Simulation summary

SiCO₄, (010) film, thickness t ≈ 8 Å (ordered-cell indices), Te substitution at the outermost O sites by DFT-PBE => mean NN distance 1.490 Å, vertical distance between the top and bottom atoms 9.256 Å, minimum distance d_min from a substitution site to any atom in the rest of the slab 1.995 Å
TiAl in P-6m2, (11-20) surface, 10.0 Å film by DFT-PBEsol => mean NN distance 2.731 Å, slab thickness d between the centres of the outermost atoms 8.467 Å, minimum nearest-neighbour distance 2.676 Å
Hf₂Au, (001) film, roughly 12 Å in thickness, outermost Hf sites occupied by Mn by DFT-PBEsol => mean NN distance 2.771 Å, vertical distance between the top and bottom atoms 8.689 Å, minimum distance d_min from a substitution site to any atom in the rest of the slab 2.681 Å
1T-Sc₂CCl₂, sheet, 3-layer by r²SCAN+rVV10 => mean NN distance 2.431 Å, vertical distance between the top and bottom atoms 23.54 Å, mean layer spacing 8.879 Å
Sb₂Se₂Te in R3̄m, sheet, 2-layer by PBE+D3(BJ) => mean NN distance 2.875 Å, vertical distance between the top and bottom atoms 16.70 Å, mean layer spacing 9.559 Å
titanium monosilicide (TiSi) in Cmmm, (010) surface plane, slab thickness = 8.3 Å by DFT-r2SCAN => mean NN distance 2.630 Å, slab thickness d between the centres of the outermost atoms 6.203 Å, minimum nearest-neighbour distance 2.629 Å
lanthanum monobismuthide (LaBi), (001) film, roughly 10 Å in thickness, outermost La sites occupied by Lu by DFT-PBE => mean NN distance 3.176 Å, vertical distance between the top and bottom atoms 6.694 Å, minimum distance d_min from a substitution site to any atom in the rest of the slab 3.012 Å
WC-type tungsten mononitride (112̄0), slab thickness = 7.1 Å by DFT (LDA) => mean NN distance 2.101 Å, slab thickness d between the centres of the outermost atoms 5.483 Å, minimum nearest-neighbour distance 2.056 Å
NiPt, (110) film, around 12 Å thick, {100} surface in the parent cubic setting, substitutional Fe on the outermost Pt sites by DFT-PBE => mean NN distance 2.545 Å, vertical distance between the top and bottom atoms 9.284 Å, minimum distance d_min from a substitution site to any atom in the rest of the slab 2.480 Å
B2 NiMn in Pm-3m, (110) surface, 6.1 Å film by DFT-PBEsol => mean NN distance 2.433 Å, slab thickness d between the centres of the outermost atoms 4.144 Å, minimum nearest-neighbour distance 2.378 Å
W₃S₅Se in Cm, sheet, number of layers: 1 by r²SCAN+D3(BJ) => mean NN distance 2.418 Å, vertical distance between the top and bottom atoms 3.301 Å, lattice parameter a 3.193 Å, unit-cell edge length b 16.58 Å
rock-salt lanthanum monoselenide (110) in Fm3̄m, slab thickness = 12.8 Å by DFT-PBEsol => mean NN distance 2.959 Å, slab thickness d between the centres of the outermost atoms 10.78 Å, minimum nearest-neighbour distance 2.875 Å
YNbPd in I4mm, (110) surface, 6.8 Å film by DFT-PBEsol => mean NN distance 2.702 Å, slab thickness d between the centres of the outermost atoms 5.122 Å, minimum nearest-neighbour distance 2.569 Å
Sc₂InN₃ (100) in P2₁/m, slab thickness = 5.5 Å by DFT-PBEsol => mean NN distance 2.092 Å, slab thickness d between the centres of the outermost atoms 4.178 Å, minimum nearest-neighbour distance 2.016 Å
rock-salt manganous oxide (110) in Fm3̄m, slab thickness = 9.4 Å by DFT-PBE (remark: not the ground state) => mean NN distance 2.131 Å, slab thickness d between the centres of the outermost atoms 7.658 Å, minimum nearest-neighbour distance 2.043 Å
ordered Mg₀.₅Zn₀.₅O (112̄0) in P6̄m2, slab thickness = 7.0 Å by DFT-PBE => mean NN distance 1.978 Å, slab thickness d between the centres of the outermost atoms 5.496 Å, minimum nearest-neighbour distance 1.954 Å
Ta₂NbP₃ (101̄0) in P6̄2m, slab thickness = 19.7 Å by DFT-r2SCAN => mean NN distance 2.512 Å, slab thickness d between the centres of the outermost atoms 18.49 Å, minimum nearest-neighbour distance 2.447 Å
W₂Ag (010) in Fmmm, slab thickness = 6.6 Å by DFT-PBE => mean NN distance 2.676 Å, slab thickness d between the centres of the outermost atoms 4.765 Å, minimum nearest-neighbour distance 2.538 Å
24H-cadmium diiodide, sheet, 4-layer by r²SCAN+D3(BJ) => mean NN distance 3.001 Å, vertical distance between the top and bottom atoms 24.18 Å, mean layer spacing 6.912 Å
tetragonal Zr₂Fe (101), slab thickness = 4.2 Å by DFT-r2SCAN => mean NN distance 2.439 Å, slab thickness d between the centres of the outermost atoms 2.619 Å, minimum nearest-neighbour distance 2.380 Å
Cu3Sn, (0001) film, about 9 Å thick, with Ga for the outermost Sn by DFT-PBE => mean NN distance 2.623 Å, vertical distance between the top and bottom atoms 6.478 Å, minimum distance d_min from a substitution site to any atom in the rest of the slab 2.738 Å
ordered Mg₀.₂Zn₀.₈S₀.₈Se₀.₂ (112̄0) in R3m, slab thickness = 3.9 Å by DFT-r2SCAN => mean NN distance 2.264 Å, slab thickness d between the centres of the outermost atoms 2.482 Å, minimum nearest-neighbour distance 2.221 Å
InGa3N4 in Cm, (010) surface, 8.2 Å film by DFT-PBEsol => mean NN distance 1.927 Å, slab thickness d between the centres of the outermost atoms 6.873 Å, minimum nearest-neighbour distance 1.841 Å
In2S2Se in C2, (100) surface, 19.8 Å film by DFT-PBE => mean NN distance 2.579 Å, slab thickness d between the centres of the outermost atoms 18.31 Å, minimum nearest-neighbour distance 2.502 Å